Computed values

Calculations on one Ag atom on suspended single-layer h-BN with a 21.8° tilt GB made of 5-7 rings, N-N bonded (adsorption minimum, atom coming from beneath the sheet) with r2SCAN+rVV10 yield an atoms-in-molecules (AIM) charge on Ag of 0.02 e, a m_Hirshfeld(Ag) of 0.83 μ_B, a total magnetization of 1 μ_B and a shortest Ag-B distance of 2.67 angstrom.
With r2SCAN meta-GGA, we obtain for an Ag atom inserted into amorphous As2Se3 (charge q = +1, average of all cells) (remark: a learned potential made the glass; the guest binds to a flaw of the glass in some cells) a Bader atomic charge of Ag at the migration starting point of 0.34 e, a net magnetic moment (spin) before the hop of 0 μ_B, a nearest-neighbor distance of Ag in the initial state of migration of 2.58 angstrom and a strain energy of the glass in the initial state of migration of 0.21 eV.
Calculations on one Ag atom on free-standing monolayer 1H-MoS2 with one S vacancy in the upper face, at 6% biaxial tension (where it lands from above) with r2SCAN+rVV10 yield an atoms-in-molecules (AIM) charge on Ag of 0.04 e, a m_Hirshfeld(Ag) of 0.05 μ_B, a total magnetization of 1 μ_B and a shortest Ag-Mo distance of 2.80 angstrom.